Simulation summary

Formula  Space group  Functional  Result
Li$_3$Ce$_2$TiSe$_6$  C2/m  r²SCAN  electron mass (along b) 2.0 m_e; electron mass (at 4° from a) 5.8 m_e; electron mass (at 4° from the normal to the ab plane) 18 m_e
TlCuTeSe$_3$  Cmcm  r²SCAN+rVV10  band centre from the Fermi level (filled shells, Te 5s) -11.74 eV; electrons per atom (filled shells, Te 5p) 3.3; electrons per atom (filled shells, Se 4p) 4.5; band centre from the Fermi level (filled shells, Se 4p) -2.99 eV
Li$_4$P$_4$O$_8$N$_4$H$_4$·4H$_2$O  P$\bar{1}$  r²SCAN  volume 10 Å³/atom
C7H4O2SZn  C2/c  r²SCAN+rVV10  electron mass within layers 3.7 m_e; electron density of states mass 2.5 m_e; effective density of conduction states at 300 K 1e+20 per cm³; distance to the next conduction band 0.13 eV; hole mass 4.0 m_e; hole mass within layers 2.7 m_e